compound  case  method  remark  infrared intensity (per cell, field normal to the surface) [km/mol]
clean (2 × 1) Si(001) surface  band of the symmetric Ge-Si stretch of SiH2 bonded to two Ge (one mode per cell) at the reacting site after the step SiH2(g) → SiH2* (at neighbouring atoms of two dimers in one row (bare Ge and bare Ge)), 2.4 nm² cell  rev-vdW-DF2  not checked against measurements; the product may have lower forms; less sure, as it couples to atoms that were held  0.2